Calculated properties

1. hexagonal niobium diboride, +1% biaxial strain in the (11-20) plane: CHGNet 0.3.0 (machine-learned potential) (remark: without LO-TO splitting) highest Γ-point phonon frequency 562 cm^-1
2. Ti2ZrC3 (space group I4/mmm): DFT (r2SCAN) atomic volume 11.2 A^3/atom